monoclinic gallium(III) oxide, C replacing O next to a vacant O site (C_O–Vac_O), on the O site with 4 Ga neighbours at a mean 2.01 Å and the O site with 3 Ga neighbours at a mean 1.87 Å, net spin 0 μB at charge +2 and 1 μB at charge +1, in a metastable form at charge +1 by HISS (remark: one charge is never the lowest (negative U)) → mass-weighted displacement ΔQ between the charge states (+2/+1) 9.15 amu^½ Å, largest displacement of an atom between the charge states (+2/+1) 1.03 Å
monoclinic hafnia, C replacing O next to a vacant O site (C_O–Vac_O), on the O site with 4 Hf neighbours at a mean 2.20 Å and the O site with 4 Hf neighbours at a mean 2.20 Å, net spin 1 μB at charge -1 and 0 μB at charge -2, in a metastable form at charge -1 by HISS → mass-weighted displacement ΔQ between the charge states (-1/-2) 2.79 amu^½ Å, largest displacement of an atom between the charge states (-1/-2) 0.10 Å
monoclinic ZrO2 (P21/c), Au on Zr's site, net spin 1 μB at charge -2 and 0 μB at charge -3, in a metastable form at charge -3 by r2SCAN → mass-weighted displacement ΔQ between the charge states (-2/-3) 4.94 amu^½ Å, largest displacement of an atom between the charge states (-2/-3) 0.39 Å
ordered Hf0.5Zr0.5O2 (Pc), Au replacing Hf (Au_Hf), net spin 1 μB at charge 0 and 0 μB at charge -1 by DD-r2SCAN → mass-weighted displacement ΔQ between the charge states (0/-1) 3.22 amu^½ Å, largest displacement of an atom between the charge states (0/-1) 0.41 Å
4H-silicon carbide (P6_3mc), Sc replacing Si next to Sc replacing Si (Sc_Si–Sc_Si), on the quasi-cubic site of Si and the quasi-cubic site of Si, net spin 0 μB at charge 0 and 1 μB at charge -1, in a metastable form at charge -1 by HSE06 (remark: the spin is unsure; may be a broken-symmetry spin state) → mass-weighted displacement ΔQ between the charge states (0/-1) 1.09 amu^½ Å, largest displacement of an atom between the charge states (0/-1) 0.14 Å
quartz (silica) (P3_221), Zr replacing Si next to a vacant O site (Zr_Si–Vac_O), net spin 0 μB at charge +2 and 1 μB at charge +1, in a metastable form at charge +2 by r2SCAN (remark: one charge is never the lowest (negative U)) → mass-weighted displacement ΔQ between the charge states (+2/+1) 8.28 amu^½ Å, largest displacement of an atom between the charge states (+2/+1) 1.14 Å
diamond cubic silicon, substitutional Al next to O at an interstitial site (Al_Si–O_i), net spin 0 μB at charge +1 and 1 μB at charge 0 by DD-r2SCAN (remark: one charge is never the lowest (negative U)) → mass-weighted displacement ΔQ between the charge states (+1/0) 6.43 amu^½ Å, largest displacement of an atom between the charge states (+1/0) 0.64 Å
wurtzite GaN (P63mc), interstitial Ta, net spin 1 μB at charge +2 and 0 μB at charge +1, in a metastable form at charge +2 by HSE06 (remark: the same atoms are lower as another defect) → mass-weighted displacement ΔQ between the charge states (+2/+1) 6.35 amu^½ Å, largest displacement of an atom between the charge states (+2/+1) 0.42 Å
wurtzite ZnO (P63mc), N on O's site next to interstitial H, net spin 1 μB at charge +1 and 0 μB at charge 0, in a metastable form at charge 0 by DD-r2SCAN → mass-weighted displacement ΔQ between the charge states (+1/0) 3.86 amu^½ Å, largest displacement of an atom between the charge states (+1/0) 0.69 Å
cubic indium phosphide (F-43m), In on the P site (In_P), net spin 3 μB at charge +1 and 2 μB at charge 0 by r2SCAN → mass-weighted displacement ΔQ between the charge states (+1/0) 3.00 amu^½ Å, largest displacement of an atom between the charge states (+1/0) 0.11 Å
rutile SnO2 (P42/mnm), vanadium (V, which isn't a vacancy) on Sn's site, net spin 0 μB at charge +1 and 1 μB at charge 0 by r2SCAN → mass-weighted displacement ΔQ between the charge states (+1/0) 1.45 amu^½ Å, largest displacement of an atom between the charge states (+1/0) 0.09 Å
rutile titanium dioxide, Ru replacing Ti (Ru_Ti), net spin 1 μB at charge -1 and 0 μB at charge -2 by HISS (remark: depends on the cell's size) → mass-weighted displacement ΔQ between the charge states (-1/-2) 1.04 amu^½ Å, largest displacement of an atom between the charge states (-1/-2) 0.06 Å
cubic Y2O3 (Ia-3), Si on Y's site, on the Y site with 6 O neighbours at a mean 2.28 Å, net spin 0 μB at charge -1 and 1 μB at charge -2, in a metastable form at charge -1 by HISS (remark: it has rearranged away from the named sites) → mass-weighted displacement ΔQ between the charge states (-1/-2) 2.46 amu^½ Å, largest displacement of an atom between the charge states (-1/-2) 0.15 Å
2H-aluminum nitride, N self-interstitial (N_i), net spin 1 μB at charge +2 and 2 μB at charge +1 by r2SCAN (remark: one charge would lose its carrier to a band) → mass-weighted displacement ΔQ between the charge states (+2/+1) 1.69 amu^½ Å, largest displacement of an atom between the charge states (+2/+1) 0.24 Å
N-on-O substitutional defect near the amorphous Al2O3/amorphous InGaZnO4 heterointerface, 2.6 Å into the amorphous Al2O3 from interface 2, at a site bonded to 2 Al by HSE06 (remark: one site in one model; includes a wider rearrangement of the stack; not converged with the cell's size; an unsure charge correction; its depth differs with its charge; this method missed its lab check; includes rebonding) → mass-weighted displacement ΔQ between the charge states (+4/+1) 27.9 amu^½ Å